Computed values

Q: What does B2GP-PLYP-D3(BJ)//ωB97X-D3(BJ) give for the gas-phase dissociative electron attachment e⁻ + ZnMe2(py) → ZnMe(py)⁻ (as loosely held pieces) + CH3 (py: pyridine) (remark: not checked against measurements)?
A: The reaction threshold energy from thermochemistry at 0 K is 2.41 eV.

Task: estimate the r2SCAN-D4//ωB97X-D3(BJ) result for the gas-phase ion-pair formation e⁻ + ZrCl(NH2)3 → Zr(NH2)3⁺ + Cl⁻ + e⁻ (remark: not checked against measurements).
Answer: reaction threshold energy from thermochemistry at 0 K 7.38 eV

Task: estimate the r2SCAN-D4//ωB97X-D3(BJ) result for the gas-phase electron-impact dissociative ionization AlCl2(AsH3) + e⁻ → Cl⁺ + AlCl(AsH3) + 2e⁻ (remark: not checked against measurements).
Answer: reaction threshold energy from thermochemistry at 0 K 16.71 eV

Task: estimate the ωB97M-V//ωB97X-D3(BJ) result for dissociative electron ionisation of an isolated ZrH2Cl molecule into ZrHCl⁺, atomic hydrogen and 2 outgoing electrons (remark: not checked against measurements; a structure keeps a stray imaginary mode).
Answer: reaction threshold energy from thermochemistry at 0 K 10.15 eV